AgCu2Al3 in P2/m, (110) surface, 4.8 Å film; r²SCAN; surface energy 0.8 J/m²
Cu2Al3(0 0 1) surface in Immm, 20.8 Å film; LDA (remark: doubtful: it includes the strain energy of another functional's geometry); surface energy 1.1 J/m²